DFT results

Within OFR2, Sc6Ga2N (Fm-3m) (+1% biaxial strain in the (001) plane) is found to have a calculated E_gap of 0.0 eV.
Within r2SCAN0+SOC, CaPtWO6 (P312) is found to have a calculated E_gap of 4.3 eV.
Hf2NiGa3 (R-3m) was studied in DFT (PBEsol), where its calculated E_gap equals 0.0 eV.
sodalite-type Sr4Al6O12Te was studied in LC-ωPBE, where its calculated E_gap equals 8.7 eV.
Ni2GaAl (P4/mmm) was studied in PBEsol+DMFT, where its calculated E_gap equals 0.0 eV.
Within HSE06 hybrid DFT, vacancy-ordered double perovskite Cs2PbCl6 (on the lattice of Cs2GeCl6) is found to have a calculated E_gap of 2.7 eV.
YScPd2 (Fm-3m) (on the lattice of YScCu2) was studied in HSE06 hybrid DFT, where its calculated E_gap equals 0.0 eV.
Ga2Al2PBi3 (Amm2) was studied in optB86b-vdW, where its calculated E_gap equals 0.0 eV.
zinc-blende ZnS was studied in HSE06 hybrid DFT, where its calculated E_gap equals 3.4 eV. Experimentally, it has a band gap of 3.68 eV (zincblende, 300 K).
Within WC, Rh2NiAl (P4/mmm) is found to have a calculated E_gap of 0.0 eV.
TiPt6Pd (P4/mmm) (+1% biaxial strain in the (001) plane) was studied in LDA (VWN)+SOC, where its calculated E_gap equals 0.0 eV.
HfGeSe4 (I41/a) (+2.4% uniaxial strain along [100]) was studied in HSE12s, where its calculated E_gap equals 0.0 eV.
Sb3AlAs4 (P3m1) was studied in DFT (PBEsol), where its calculated E_gap equals 0.0 eV.
Ti3CuAl2 (P2/m) was studied in HSE06 hybrid DFT, where its calculated E_gap equals 0.0 eV.
Within TPSSh, Ca2AgAlS4 (I-42m) is found to have a calculated E_gap of 2.9 eV.
BiSeO (I4/mmm) (+2% uniaxial strain along [001]) was studied in HSE06 hybrid DFT, where its calculated E_gap equals 1.2 eV.
Ba2LuO3F (P4/nmm) was studied in AM05, where its calculated E_gap equals 3.2 eV.
Within DFT (PBEsol), Cu2TiF6 (P-31m) is found to have a calculated E_gap of 0.8 eV.
YNb2Al4 (I4/mmm) was studied in HSE12s, where its calculated E_gap equals 0.0 eV.
Within DFT (PBEsol), CsKScInCl6 (R3) is found to have a calculated E_gap of 2.6 eV.
CsCl-type MnPd (-2.4% biaxial strain in the (001) plane) was studied in HSE06 hybrid DFT (remark: not the ground state), where its calculated E_gap equals 0.0 eV. In experiments on unstrained MnPd (P4/mmm), the band gap is 0 eV (metallic, no gap).
KIrTe2 (P-3m1) was studied in LDA (VWN), where its calculated E_gap equals 0.7 eV.
Within r2SCAN meta-GGA, Hf2TiSe4Te2 (P3m1) is found to have a calculated E_gap of 0.0 eV.
Within M06-HF, BaSrAu2P2 (Imm2) is found to have a calculated E_gap of 3.2 eV.